First-principles data

When a 4-atom Au cluster on Mo(110), with half a layer of O in threefold hollows (2×1) (lowest flat-lying form) is calculated with r2SCAN+rVV10, the r_min(Au-Au) within the cluster is 2.50 angstrom, the shortest distance to a surface O atom is 2.26 angstrom, the Q_Bader of the cluster is -0.51 e, the cluster net spin magnetic moment from Hirshfeld analysis is 0.0 Bohr magnetons and the adhesion energy relative to the free cluster frozen in its supported geometry (positive = bound) is 6.40 eV.